First-principles data

When interstitial O in amorphous In-Ga-Zn oxide (In:Ga:Zn = 1:3:6) (at a site where it rests at charge 0 as a peroxide ion, with O bonded to Ga at 1.93 Å, Ga at 1.95 Å, and O bonded to Zn at 1.97 Å, Zn at 2.05 Å) is calculated with HSE06 (relaxed in HSE06) (remark: a learned potential made the glass; not checked against measurements, and a related check on crystals missed; one site in one model; includes a lasting rearrangement of the glass), the (0/−) charge transition level below the CBM is 1.11 eV, the (−/2−) charge transition level below the CBM is 1.34 eV, the acceptor ionization energy (0/−) is 1.80 eV and the (−/2−) charge transition level above the VBM is 1.57 eV.
When a surface O atom (bonded to H and Si, and to Ti of the adsorbate; 0.1 Å above the adsorbate-free surface's top heavy atom; one of 2 alike) beside intact adsorbed TiF4 on α-cristobalite SiO2 (101) with silanol number α_OH = 4.9 nm⁻² (single silanols) (at a coverage of 0.61/nm²) is calculated with r²SCAN on r²SCAN+rVV10 geometries, the ground-state q_Bader(O) is -1.45 e, the final-state partial charge on O from Bader analysis, including the charge of the core hole is -0.87 e and the spread of initial-state O 1s binding-energy shifts over like sites (maximum minus minimum) is 0.20 eV.
When Y on B's site in cubic BAs in F-43m is calculated with HSE06 (remark: this charge state isn't settled), the shortest Y–As bond length, q = +2 is 2.49 Å, the displacement of Y from the lattice site in charge state +2 is 0.93 Å, the shortest Y–As bond length, q = +1 is 2.51 Å, the displacement of Y from the lattice site in charge state +1 is 0.90 Å, the shortest Y–As bond length, q = 0 is 2.45 Å and the displacement of Y from the lattice site in charge state 0 is 1.07 Å.
When Zn on Si's site next to interstitial Cu in diamond cubic Si in Fd-3m (charge 0, spin 1/2, about Cs symmetry, nucleus: Cu with 1 Zn at 2.32 Å and 7 Si at 2.52 to 2.89 Å, part of the defect, 2.53 Å from the atom with the most spin) is calculated with HSE06 (remark: transition-metal guests' couplings missed their lab check; much of the isotropic part may be the PAW potential's error; the orbital term is left out, and may be large), the principal value of A(⁶³Cu) closest to zero is -59.7 MHz, the ⁶³Cu principal hyperfine coupling constant (intermediate in magnitude) is -83.1 MHz, the principal value of A(⁶³Cu) with the largest magnitude is -143 MHz and the ⁶³Cu Fermi contact term due to core polarisation is -11.6 MHz.